First-principles data

At the MACE-MPA-0 (machine-learned potential) level, PtSnO4 in I4_1md (remark: without LO-TO splitting) shows a highest phonon wavenumber at q = 0 (without LO–TO splitting) of 697 cm^-1.
According to HSE06+D3(BJ), C23H25NO4 in P-1 (remark: doubtful: the cell isn't fully relaxed; without LO-TO splitting) has a highest phonon wavenumber at q = 0 (without LO–TO splitting) of 3342 cm^-1.